Calculated properties

formula  space group  case  theory  defect formation enthalpy ΔHf [eV]
Ba₈Nb₇O₂₄  P3m1  neutral vacant oxygen site (VO), O-rich conditions  r2SCAN  4.9
ZrMoO₄  I4₁/amd  neutral vacant molybdenum site (VMo), Mo-rich conditions  r2SCAN+U  6.5
Ca₂Eu₂Mg₂N  I4₁/amd  neutral vacant nitrogen site (VN), N-rich conditions  r2SCAN+rVV10  2.6
LiMnW₂O₈  C2/c  neutral vacant tungsten site (VW), W-rich conditions  r2SCAN+U  11.2
K₂AgP  Cmcm  neutral vacant silver site (VAg), Ag-rich conditions  r2SCAN  1.6
TiSnO₄  Cmmm  neutral vacant oxygen site (VO), O-rich conditions  r2SCAN  4.2
SrPb₃S₄  R3̄m  neutral vacant sulfur site (VS), S-rich conditions  r2SCAN+rVV10  2.6
Sr₂CdAs₂  Cmc2₁  neutral vacant cadmium site (VCd), Cd-rich conditions  r2SCAN+rVV10  2.4
Ga2GeTe  I-42d  neutral Te vacancy, Te-rich  HSEsol  3.4
PbZnB2O5  C2  neutral O vacancy, O-rich  r2SCAN+rVV10  5.1
V2O3  C2/c  neutral O vacancy, O-rich  r2SCAN  5.6
Sc3MoO6  R-3  neutral Mo vacancy, Mo-rich  r2SCAN+U  3.6